Computed values

We ran HSE06 ΔSCF on r2SCAN geometries on a defect pair of an O vacancy and N at the O position in cubic Y2O3 in Ia-3 (charge -1, atom: Y with 1 N at 2.23 Å and 4 O at 2.28 to 2.37 Å, 2.2 Å from the defect) (remark: such values missed their lab check, which had only other elements) and found that its yttrium 3d core-electron binding energy minus its value at the same site in the defect-free lattice is -1.26 eV and its Y 3d core-level shift with respect to the site-averaged pristine bulk value is -1.18 eV.